Simulation summary

GGA-PBEsol gives MgZrNi₂ (P4/mmm, #123) an average volume per atom of 14.8 Å³/atom.
MACE-MPA-0 (machine-learned potential) predicts that TiNb₂CN₂ (I4/mmm, #139) has an average volume per atom of 10.7 Å³/atom.
PET-OMAD-S (machine-learned potential) gives Y4ScAg5 (P4/mmm) a lowest zone-centre optic mode frequency (negative when imaginary) of 41.96 cm-1.
PET-MAD-S 1.6 (machine-learned potential) predicts that Ta substituting for Nb (site 2 of 5) in Nb14MoIn (P4/mmm) (1 in 28) has a substitution energy E_sub of 0.04 eV.
r²SCAN gives the (110) surface of Mg5NiZn4 (P4/mmm) (6.7 Å film) (remark: doubtful: the cells may differ in a second way, such as a distortion that only some of them made, so their differences needn't come from the stated change) a workfunction of 4.08 eV.
PET-OMat-S (machine-learned potential) gives Ga substituting for Al (3-fold site) in RhAl3 (P63/mmc) (1 in 24) a substitution energy E_sub of 0.41 eV.
GGA-PBEsol predicts that the V_O⁰ defect (site 5 of 10) in HfWO₅ (Pm, #6) (28-atom cell, from the pure elements) has a defect formation energy of 3.97 eV.
rev-vdW-DF2 gives the V_Sn⁰ defect (site 1 of 3) in La₂Ni₃IrSn₄ (P4̄m2, #115) (30-atom cell, from the pure elements) (remark: doubtful: it includes the strain energy of another functional's geometry) a defect formation energy of 1.94 eV.